Relaxed structures from a DFT study of these cases:
- an O vacancy with added S near the interface of SiO2 on Si(001) (model 2)
- an O vacancy near the interface of SiO2 on Si(001) (model 2)

They can include metastable forms and reference structures, such as a clean host or a free molecule. Learned potentials proposed many of the starting structures, and made any amorphous part.

A periodic cell (H6O83SSi167, charge -2), relaxed in r2SCAN:
257
Lattice="12.1738 0 0 0 12.1738 0 0.0833 -0.0539 29.9199" pbc="T T T"
H 12.09 8.166 0.043
Si 9.056 6.942 0.221
Si 7.018 10.747 0.541
Si 4.097 5.24 0.674
O 7.846 7.941 0.652
Si 0.931 0.404 0.816
O 8.571 5.563 0.914
H 3.514 1.241 1.079
Si 10.06 3.012 1.084
O 3.842 6.791 1.055
Si 11.151 7.747 1.099
O 2.04 11.416 1.132
Si 4.902 1.758 1.215
Si 0.019 4.095 1.225
Si 10.907 11.637 1.246
Si 7.311 8.841 1.946
O 2.98 9.097 1.867
Si 6.136 0.05 2.216
Si 8.729 4.586 2.231
Si 1.135 2.328 2.294
Si 4.729 3.753 2.372
Si 3.534 7.651 2.416
Si 9.915 1.15 2.465
Si 12.053 6.065 2.468
Si 10.985 9.655 2.46
Si 2.506 10.559 2.452
Si 6.736 4.268 3.529
Si 5.585 8 3.499
Si 7.927 0.657 3.628
Si 9.023 9.184 3.617
Si 4.342 11.495 3.616
Si 2.956 2.993 3.685
Si 1.796 6.673 3.71
Si 10.261 5.458 3.813
Si 0.631 10.217 3.826
Si 11.639 1.808 3.868
Si 6.119 6.122 4.881
Si 3.675 1.158 4.979
Si 7.303 2.474 4.979
Si 9.646 7.348 5.043
Si 4.933 9.707 5.01
Si 8.489 10.99 5.012
Si 2.391 4.831 5.051
Si 0.044 12.102 5.129
Si 10.96 3.655 5.152
Si 1.214 8.428 5.174
Si 4.289 5.477 6.308
Si 1.888 0.559 6.421
Si 5.486 1.826 6.351
Si 9.104 3.026 6.423
Si 7.855 6.696 6.392
Si 11.499 7.878 6.448
Si 3.099 9.091 6.405
Si 6.7 10.356 6.4
Si 10.332 11.533 6.407
Si 0.61 4.262 6.484
Si 6.094 0.006 7.742
Si 4.878 3.657 7.72
Si 3.674 7.262 7.748
Si 9.734 1.191 7.761
Si 1.246 2.391 7.771
Si 8.501 4.868 7.76
Si 12.146 6.081 7.823
Si 7.279 8.525 7.761
Si 10.939 9.724 7.785
Si 2.474 10.915 7.776
Si 7.918 0.575 9.114
Si 11.578 1.773 9.118
Si 3.067 3.032 9.116
Si 6.687 4.242 9.126
Si 1.835 6.707 9.13
Si 5.464 7.91 9.129
Si 9.107 9.115 9.125
Si 0.617 10.33 9.12
Si 4.287 11.567 9.121
Si 10.318 5.451 9.154
Si 3.663 1.2 10.495
Si 7.287 2.38 10.467
Si 10.94 3.592 10.47
Si 2.445 4.863 10.463
Si 6.097 6.091 10.474
Si 9.727 7.309 10.491
Si 1.221 8.53 10.513
Si 4.869 9.75 10.483
Si 8.528 10.944 10.494
Si 12.191 12.132 10.517
Si 9.116 2.948 11.819
Si 0.6 4.239 11.796
Si 4.276 5.469 11.821
Si 6.691 10.363 11.838
Si 1.853 0.564 11.88
Si 5.48 1.786 11.871
Si 7.912 6.72 11.853
Si 11.542 7.934 11.86
Si 3.044 9.178 11.863
Si 10.362 11.507 11.877
Si 8.502 4.811 13.093
Si 12.113 6.06 13.13
Si 3.691 7.323 13.139
Si 9.718 1.136 13.23
Si 1.246 2.434 13.155
Si 4.899 3.652 13.195
Si 7.342 8.596 13.213
Si 10.977 9.716 13.32
Si 2.432 10.943 13.338
Si 6.036 12.117 13.267
Si 1.802 6.716 14.371
Si 11.598 1.808 14.489
Si 3.076 3.034 14.525
Si 6.739 4.267 14.537
Si 10.266 5.412 14.472
Si 5.514 7.947 14.513
Si 7.871 0.51 14.608
Si 9.131 9.155 14.688
Si 4.267 11.494 14.748
Si 0.602 10.342 14.752
Si 2.528 4.979 15.718
Si 7.403 2.439 15.849
Si 10.957 3.617 15.832
Si 6.343 6.198 15.823
Si 9.386 7.098 15.838
Si 1.182 8.341 15.942
Si 12.149 0.123 16.031
Si 3.675 1.267 15.975
Si 4.856 9.566 16.11
Si 8.487 10.966 16.157
O 7.859 6.662 16.447
Si 0.639 4.407 17.006
Si 4.219 6.021 17.039
Si 11.413 7.5 17.072
Si 5.576 1.991 17.198
Si 9.341 2.577 17.205
Si 10.098 0.236 17.273
Si 3.216 8.212 17.278
Si 1.824 0.814 17.362
Si 6.736 9.96 17.544
O 5.329 3.326 18.103
O 11.115 8.709 18.147
H 2.199 11.821 18.201
O 6.062 0.86 18.258
S 12.123 5.93 18.374
Si 1.501 2.885 18.515
O 9.097 3.349 18.665
Si 4.263 4.385 18.707
O 2.999 8.547 18.886
Si 6.046 11.623 19.028
O 2.905 3.549 19.052
O 8.861 7.854 19.329
Si 7.292 8.371 19.305
O 6.305 7.068 19.468
Si 10.189 8.779 19.457
Si 10.419 11.719 19.48
O 9.663 10.286 19.553
O 4.543 11.411 19.626
O 0.49 2.847 19.793
O 12.005 11.669 19.895
O 4.857 4.935 20.117
Si 8.892 3.258 20.266
O 7.081 11.751 20.283
Si 2.975 8.34 20.487
H 7.079 9.153 20.548
O 7.83 2.082 20.592
Si 5.407 6.361 20.635
O 9.653 0.314 20.689
O 11.102 8.539 20.749
O 2.304 0.05 20.783
O 10.319 2.979 20.977
O 8.25 4.566 20.989
O 4.142 7.319 20.977
O 1.522 7.844 20.985
Si 3.64 11.3 20.954
Si 8.091 0.56 21.063
Si 11.896 2.747 21.201
O 3.231 9.764 21.197
Si 0.732 12.107 21.18
Si 12.229 7.85 21.657
O 0.127 1.297 21.8
O 11.722 6.33 21.803
O 6.309 6.019 21.948
O 4.528 11.757 22.218
O 0.184 3.827 22.299
Si 7.347 4.822 22.321
O 0.679 10.972 22.303
H 7.904 0.387 22.506
O 6.593 3.449 22.779
Si 12.034 5.258 22.951
O 12.224 8.615 23.1
Si 12.214 10.177 23.534
O 8.259 5.255 23.597
O 1.164 5.788 23.724
Si 4.583 0.023 23.763
O 4.958 1.589 23.762
O 10.711 10.743 23.771
O 10.836 5.264 24.021
Si 6.114 2.651 24.107
O 3.127 11.914 24.417
Si 9.434 4.786 24.617
O 5.7 11.395 24.598
O 9.532 3.169 24.712
O 8.2 10.646 24.745
O 7.323 1.84 24.834
O 0.969 10.425 24.848
O 6.325 8.88 24.939
O 3.247 5.221 25.019
O 5.617 6.353 24.962
Si 9.723 11.089 25.008
O 5.493 3.742 25.113
O 9.666 0.532 25.217
Si 1.663 5.403 25.195
Si 6.721 10.397 25.331
Si 8.832 1.907 25.438
Si 4.751 5.103 25.516
Si 2.376 10.953 25.473
O 0.993 3.971 25.603
Si 6.061 7.607 25.881
O 3.324 9.699 25.86
O 9.218 5.449 26.081
O 1.285 6.621 26.197
O 10.299 10.161 26.199
O 2.921 2.455 26.588
O 7.401 7.252 26.709
O 0.459 1.554 26.805
Si 1.382 2.911 26.777
O 4.872 7.919 26.932
O 2.126 11.728 26.863
O 8.781 2.228 27.014
O 6.669 10.547 26.958
O 4.728 5.176 27.129
H 3.63 2.666 27.207
Si 8.287 6.025 27.279
Si 3.739 9.007 27.277
O 12.02 8.507 27.482
Si 1.095 7.436 27.591
Si 11.112 9.871 27.559
Si 0.893 0.224 27.663
O 7.3 4.822 27.752
O 11.98 11.216 27.821
O 2.431 8.307 27.916
O 5.427 2.927 28.078
O 1.117 3.703 28.141
O 5.521 0.31 28.238
Si 5.769 4.518 28.165
O 4.416 10.079 28.294
Si 5.843 10.881 28.351
O 9.261 0.143 28.483
Si 8.88 1.718 28.534
O 9.157 6.59 28.523
O 0.927 6.284 28.73
O 9.986 9.784 28.738
Si 5.864 1.682 29.044
O 1.271 0.727 29.153
O 7.459 1.848 29.284
Si 1.306 4.788 29.308
O 9.898 2.638 29.382
O 5.492 5.134 29.62
Si 9.38 11.088 29.584
O 2.888 4.717 29.722

A periodic cell (H6O83SSi167), relaxed in r2SCAN:
257
Lattice="12.1738 0 0 0 12.1738 0 0.0833 -0.0539 29.9199" pbc="T T T"
H 12.116 8.188 0.053
Si 9.061 6.959 0.205
Si 7.016 10.754 0.539
Si 4.101 5.259 0.666
O 7.846 7.941 0.666
Si 0.93 0.412 0.803
O 8.599 5.582 0.921
H 3.517 1.242 1.12
Si 10.052 3.017 1.089
O 3.859 6.81 1.06
Si 11.157 7.765 1.089
O 2.038 11.429 1.144
Si 4.903 1.769 1.218
Si 0.015 4.106 1.217
Si 10.901 11.65 1.25
Si 7.308 8.852 1.941
O 2.978 9.111 1.889
Si 6.138 0.063 2.213
Si 8.726 4.602 2.229
Si 1.125 2.341 2.289
Si 4.729 3.769 2.369
Si 3.533 7.66 2.416
Si 9.913 1.157 2.478
Si 12.047 6.078 2.461
Si 10.987 9.666 2.463
Si 2.505 10.575 2.458
Si 6.73 4.286 3.534
Si 5.58 8.014 3.509
Si 7.92 0.674 3.635
Si 9.024 9.203 3.62
Si 4.344 11.51 3.618
Si 2.946 3.016 3.677
Si 1.787 6.687 3.704
Si 10.264 5.472 3.819
Si 0.626 10.236 3.831
Si 11.639 1.822 3.87
Si 6.121 6.14 4.897
Si 3.667 1.178 4.979
Si 7.298 2.492 4.992
Si 9.63 7.363 5.043
Si 4.931 9.728 5.019
Si 8.483 11.008 5.02
Si 2.381 4.849 5.051
Si 0.038 12.121 5.133
Si 10.961 3.667 5.155
Si 1.213 8.442 5.169
Si 4.281 5.495 6.307
Si 1.883 0.58 6.422
Si 5.476 1.847 6.355
Si 9.101 3.05 6.428
Si 7.849 6.719 6.406
Si 11.491 7.903 6.433
Si 3.093 9.108 6.405
Si 6.696 10.376 6.409
Si 10.323 11.559 6.41
Si 0.604 4.284 6.485
Si 6.088 0.029 7.745
Si 4.871 3.681 7.719
Si 3.67 7.286 7.748
Si 9.726 1.214 7.772
Si 1.236 2.415 7.777
Si 8.49 4.89 7.77
Si 12.131 6.104 7.818
Si 7.272 8.546 7.771
Si 10.927 9.745 7.783
Si 2.474 10.934 7.777
Si 7.909 0.606 9.127
Si 11.57 1.801 9.132
Si 3.052 3.068 9.116
Si 6.676 4.269 9.132
Si 1.819 6.735 9.122
Si 5.457 7.928 9.133
Si 9.1 9.138 9.13
Si 0.609 10.354 9.116
Si 4.283 11.586 9.124
Si 10.309 5.479 9.16
Si 3.66 1.232 10.479
Si 7.277 2.417 10.483
Si 10.935 3.626 10.482
Si 2.42 4.9 10.468
Si 6.086 6.116 10.489
Si 9.714 7.334 10.495
Si 1.209 8.556 10.506
Si 4.867 9.767 10.492
Si 8.524 10.964 10.501
Si 12.184 12.153 10.518
Si 9.109 2.987 11.832
Si 0.583 4.293 11.819
Si 4.251 5.505 11.827
Si 6.694 10.373 11.847
Si 1.854 0.616 11.86
Si 5.462 1.814 11.871
Si 7.903 6.742 11.862
Si 11.529 7.963 11.859
Si 3.031 9.208 11.857
Si 10.359 11.516 11.891
Si 8.486 4.846 13.121
Si 3.652 7.36 13.147
Si 9.718 1.16 13.22
Si 1.241 2.478 13.152
Si 4.861 3.673 13.187
Si 12.085 6.114 13.167
Si 7.348 8.607 13.235
Si 6.036 12.143 13.25
Si 10.973 9.727 13.347
Si 2.45 10.999 13.307
Si 1.767 6.787 14.415
Si 11.596 1.85 14.469
Si 3.047 3.08 14.547
Si 6.703 4.265 14.524
Si 10.241 5.467 14.519
Si 5.49 7.97 14.498
Si 7.873 0.521 14.582
Si 9.129 9.152 14.745
Si 0.636 10.421 14.715
Si 4.275 11.528 14.733
Si 2.472 5.033 15.748
Si 7.393 2.438 15.83
Si 10.949 3.644 15.818
Si 6.24 6.183 15.803
Si 9.258 7.08 15.949
Si 12.154 0.17 15.998
Si 3.675 1.293 15.968
Si 1.261 8.498 15.973
Si 4.869 9.595 16.099
Si 8.493 10.999 16.151
O 7.726 6.631 16.462
O 12.018 8.21 16.762
Si 0.608 4.378 17.049
Si 4.172 6.054 17.059
Si 10.101 0.297 17.222
Si 5.582 2 17.202
Si 9.328 2.6 17.179
Si 1.835 0.785 17.346
Si 3.25 8.274 17.326
Si 6.734 9.996 17.523
Si 10.937 7.32 17.614
O 5.384 3.396 18.021
H 2.215 11.762 18.141
O 6.011 0.905 18.318
Si 1.536 2.831 18.511
O 9.068 3.322 18.649
S 11.975 5.715 18.554
Si 4.284 4.384 18.684
O 3.043 8.566 18.936
O 10.219 10.08 18.887
O 2.96 3.492 18.974
Si 6.013 11.624 19.013
Si 10.578 11.599 19.319
O 6.26 7.049 19.445
Si 7.092 8.466 19.405
Si 10.196 8.554 19.421
O 4.529 11.365 19.621
O 0.607 2.797 19.837
O 8.655 8.152 19.758
O 12.13 11.749 19.809
O 4.851 4.899 20.108
O 7.071 11.637 20.245
Si 8.938 3.129 20.253
Si 3.001 8.324 20.542
H 6.524 9.227 20.541
O 7.987 1.866 20.562
Si 5.406 6.32 20.638
O 9.669 12.005 20.604
O 11.143 8.587 20.73
O 2.36 0.03 20.837
O 10.385 2.805 20.882
Si 8.182 0.331 21.023
O 8.294 4.414 21.005
O 4.142 7.267 21.014
O 1.533 7.84 21.002
Si 3.684 11.27 20.991
Si 11.953 2.695 21.21
Si 0.777 12.092 21.175
O 3.276 9.736 21.264
Si 12.233 7.857 21.666
O 0.181 1.263 21.844
O 11.708 6.339 21.793
O 6.358 5.955 21.902
O 0.635 10.906 22.235
O 4.607 11.737 22.225
O 0.134 3.824 22.289
Si 7.366 4.742 22.305
H 8.023 0.176 22.471
O 6.584 3.385 22.747
Si 12.015 5.262 22.942
O 12.206 8.596 23.119
Si 12.197 10.168 23.517
O 8.251 5.194 23.591
O 1.157 5.772 23.709
Si 4.599 0.008 23.774
O 4.945 1.578 23.788
O 10.702 10.744 23.769
O 10.823 5.276 24.015
Si 6.114 2.631 24.103
O 3.129 11.883 24.384
Si 9.434 4.77 24.619
O 5.702 11.403 24.646
O 9.559 3.156 24.73
O 7.335 1.833 24.826
O 0.961 10.436 24.819
O 8.201 10.639 24.766
O 5.598 6.36 24.947
O 3.24 5.195 25.012
O 6.318 8.883 24.952
Si 9.726 11.086 25.014
O 5.514 3.749 25.093
O 9.672 0.525 25.237
Si 1.656 5.394 25.184
Si 8.837 1.901 25.442
Si 6.726 10.393 25.353
Si 4.749 5.097 25.497
Si 2.369 10.945 25.453
O 0.974 3.972 25.61
Si 6.046 7.602 25.879
O 3.305 9.687 25.861
O 9.21 5.445 26.078
O 1.287 6.618 26.186
O 10.307 10.161 26.205
O 2.908 2.431 26.564
O 7.383 7.239 26.71
O 0.443 1.553 26.812
Si 1.376 2.903 26.768
O 2.118 11.73 26.841
O 4.861 7.911 26.936
O 8.762 2.228 27.021
O 6.677 10.537 26.985
O 4.734 5.167 27.114
H 3.624 2.658 27.167
Si 8.281 6.021 27.272
Si 3.726 8.997 27.274
O 12.014 8.498 27.488
Si 1.09 7.428 27.578
Si 11.118 9.866 27.561
Si 0.893 0.22 27.653
O 7.307 4.814 27.766
O 11.988 11.207 27.843
O 2.423 8.296 27.923
O 5.428 2.924 28.079
O 1.145 3.685 28.148
Si 5.771 4.516 28.154
O 5.5 0.3 28.26
O 4.404 10.067 28.299
Si 5.824 10.872 28.353
O 9.273 0.153 28.492
Si 8.868 1.722 28.535
O 9.15 6.6 28.517
O 0.911 6.277 28.721
O 9.991 9.784 28.749
Si 5.856 1.679 29.04
O 1.28 0.724 29.148
O 7.45 1.824 29.299
Si 1.305 4.789 29.295
O 9.871 2.65 29.399
O 5.486 5.136 29.61
Si 9.383 11.091 29.576
O 2.876 4.732 29.751

A periodic cell (H6O83SSi167, charge -1, net moment 1 μB), relaxed in r2SCAN:
257
Lattice="12.1738 0 0 0 12.1738 0 0.0833 -0.0539 29.9199" pbc="T T T"
H 12.105 8.175 0.05
Si 9.063 6.948 0.215
Si 7.021 10.747 0.536
Si 4.101 5.243 0.67
O 7.848 7.938 0.656
Si 0.932 0.405 0.812
O 8.588 5.57 0.919
H 3.52 1.235 1.095
Si 10.06 3.011 1.087
O 3.845 6.793 1.055
Si 11.157 7.752 1.097
O 2.04 11.417 1.136
Si 4.906 1.759 1.216
Si 0.022 4.097 1.222
Si 10.906 11.64 1.249
Si 7.31 8.842 1.941
O 2.98 9.097 1.875
Si 6.139 0.05 2.212
Si 8.73 4.588 2.23
Si 1.133 2.33 2.293
Si 4.731 3.755 2.371
Si 3.534 7.649 2.415
Si 9.916 1.149 2.471
Si 12.052 6.066 2.466
Si 10.987 9.656 2.463
Si 2.507 10.56 2.453
Si 6.736 4.27 3.53
Si 5.584 7.998 3.501
Si 7.926 0.658 3.63
Si 9.024 9.186 3.618
Si 4.346 11.494 3.614
Si 2.954 2.997 3.681
Si 1.794 6.674 3.708
Si 10.265 5.458 3.816
Si 0.631 10.219 3.827
Si 11.641 1.809 3.869
Si 6.122 6.123 4.888
Si 3.674 1.159 4.976
Si 7.303 2.475 4.982
Si 9.639 7.348 5.043
Si 4.933 9.708 5.012
Si 8.487 10.991 5.014
Si 2.389 4.833 5.051
Si 0.043 12.103 5.128
Si 10.964 3.654 5.153
Si 1.215 8.428 5.171
Si 5.484 1.825 6.349
Si 4.288 5.476 6.307
Si 1.888 0.559 6.418
Si 9.106 3.028 6.422
Si 7.853 6.698 6.397
Si 11.497 7.881 6.441
Si 3.099 9.09 6.404
Si 6.699 10.355 6.402
Si 10.33 11.534 6.405
Si 0.611 4.264 6.484
Si 6.091 0.006 7.739
Si 4.878 3.655 7.717
Si 3.674 7.263 7.747
Si 9.732 1.19 7.761
Si 1.246 2.392 7.771
Si 8.499 4.867 7.761
Si 12.142 6.082 7.82
Si 7.277 8.526 7.765
Si 10.936 9.724 7.783
Si 2.475 10.915 7.775
Si 7.916 0.576 9.112
Si 11.578 1.772 9.117
Si 3.065 3.033 9.115
Si 6.686 4.242 9.125
Si 1.832 6.707 9.126
Si 5.462 7.909 9.13
Si 9.106 9.116 9.126
Si 0.616 10.329 9.118
Si 4.285 11.568 9.12
Si 10.316 5.452 9.154
Si 3.662 1.201 10.495
Si 7.285 2.381 10.468
Si 10.94 3.591 10.467
Si 2.441 4.865 10.461
Si 6.096 6.09 10.475
Si 9.724 7.31 10.49
Si 1.22 8.529 10.509
Si 4.865 9.751 10.485
Si 8.526 10.944 10.494
Si 12.191 12.131 10.514
Si 9.115 2.948 11.817
Si 0.598 4.238 11.793
Si 4.274 5.47 11.819
Si 6.689 10.364 11.836
Si 1.853 0.565 11.879
Si 5.479 1.787 11.872
Si 7.91 6.72 11.852
Si 11.54 7.932 11.857
Si 3.041 9.179 11.865
Si 10.362 11.506 11.877
Si 8.5 4.811 13.091
Si 12.113 6.059 13.129
Si 3.688 7.325 13.137
Si 9.718 1.135 13.229
Si 1.243 2.434 13.155
Si 4.896 3.651 13.191
Si 7.339 8.595 13.21
Si 10.975 9.716 13.319
Si 2.429 10.944 13.341
Si 6.035 12.118 13.265
Si 1.8 6.716 14.369
Si 11.598 1.806 14.489
Si 3.073 3.033 14.523
Si 6.74 4.263 14.531
Si 10.267 5.41 14.47
Si 5.512 7.951 14.512
Si 7.871 0.509 14.605
Si 9.123 9.162 14.686
Si 4.266 11.496 14.746
Si 0.598 10.342 14.755
Si 2.531 4.982 15.715
Si 7.405 2.438 15.848
Si 10.965 3.617 15.83
Si 6.344 6.196 15.818
Si 9.383 7.103 15.832
Si 1.175 8.338 15.94
Si 12.146 0.123 16.035
Si 3.673 1.268 15.973
Si 4.852 9.567 16.112
Si 8.482 10.968 16.16
O 7.859 6.658 16.435
Si 0.647 4.404 17.009
Si 4.218 6.023 17.043
Si 11.411 7.495 17.081
Si 5.576 1.99 17.197
Si 9.343 2.582 17.207
Si 10.097 0.236 17.278
Si 3.208 8.215 17.283
Si 1.824 0.809 17.363
Si 6.733 9.961 17.547
O 5.333 3.334 18.087
O 11.119 8.704 18.152
H 2.198 11.808 18.192
O 6.056 0.858 18.254
S 12.118 5.921 18.375
Si 1.504 2.878 18.52
O 9.099 3.357 18.66
Si 4.266 4.382 18.709
O 2.998 8.547 18.887
O 2.912 3.539 19.047
Si 6.041 11.624 19.033
O 8.86 7.851 19.318
Si 7.291 8.368 19.306
O 6.3 7.069 19.465
Si 10.187 8.777 19.46
O 9.657 10.284 19.543
Si 10.414 11.717 19.489
O 4.539 11.408 19.624
O 0.49 2.847 19.791
O 12.001 11.668 19.894
O 4.862 4.932 20.114
Si 8.893 3.26 20.264
O 7.078 11.751 20.282
Si 2.972 8.338 20.491
H 7.083 9.154 20.546
O 7.83 2.081 20.577
Si 5.406 6.36 20.637
O 9.648 0.306 20.698
O 2.301 0.044 20.778
O 11.093 8.538 20.754
O 10.32 2.974 20.969
O 8.252 4.566 20.988
O 4.136 7.311 20.973
O 1.514 7.848 20.978
Si 3.638 11.299 20.956
Si 8.085 0.564 21.065
Si 11.896 2.745 21.202
O 3.233 9.761 21.198
Si 0.73 12.103 21.18
Si 12.225 7.85 21.66
O 0.127 1.295 21.797
O 11.723 6.328 21.8
O 6.311 6.019 21.946
O 4.527 11.758 22.217
O 0.183 3.827 22.296
Si 7.349 4.822 22.322
O 0.676 10.967 22.301
H 7.891 0.4 22.508
O 6.598 3.449 22.778
Si 12.035 5.257 22.951
O 12.222 8.614 23.103
Si 12.214 10.176 23.537
O 8.262 5.257 23.596
O 1.166 5.787 23.721
Si 4.583 0.024 23.764
O 4.96 1.59 23.758
O 10.712 10.744 23.775
O 10.839 5.263 24.021
Si 6.114 2.651 24.106
O 3.128 11.914 24.418
Si 9.436 4.788 24.617
O 5.701 11.398 24.599
O 9.532 3.171 24.715
O 8.201 10.647 24.749
O 7.323 1.841 24.837
O 0.97 10.425 24.849
O 6.325 8.882 24.942
O 3.25 5.228 25.021
O 5.625 6.352 24.964
Si 9.724 11.092 25.011
O 5.492 3.742 25.111
O 9.667 0.534 25.221
Si 1.664 5.403 25.194
Si 6.722 10.399 25.331
Si 8.831 1.909 25.439
Si 4.754 5.104 25.515
Si 2.378 10.952 25.473
O 0.997 3.97 25.603
Si 6.063 7.608 25.882
O 3.327 9.699 25.862
O 9.221 5.453 26.081
O 1.281 6.619 26.198
O 10.3 10.166 26.205
O 2.921 2.443 26.591
O 7.403 7.256 26.715
O 0.458 1.553 26.808
Si 1.384 2.908 26.775
O 4.874 7.916 26.933
O 2.126 11.725 26.866
O 8.778 2.23 27.017
O 6.669 10.551 26.96
O 4.732 5.175 27.13
H 3.634 2.671 27.198
Si 8.291 6.029 27.277
Si 3.74 9.003 27.276
O 12.021 8.506 27.488
Si 1.095 7.435 27.589
Si 11.116 9.871 27.561
Si 0.895 0.223 27.662
O 7.307 4.825 27.757
O 11.982 11.216 27.833
O 2.432 8.304 27.917
O 5.435 2.928 28.081
O 1.122 3.702 28.141
O 5.515 0.307 28.249
Si 5.775 4.519 28.163
O 4.417 10.073 28.299
Si 5.839 10.879 28.347
O 9.27 0.147 28.487
Si 8.88 1.719 28.534
O 9.162 6.593 28.522
O 0.928 6.285 28.733
O 9.99 9.783 28.745
Si 5.866 1.682 29.043
O 1.274 0.729 29.155
O 7.46 1.836 29.292
Si 1.31 4.789 29.302
O 9.891 2.641 29.39
O 5.496 5.133 29.621
Si 9.384 11.089 29.58
O 2.888 4.714 29.73
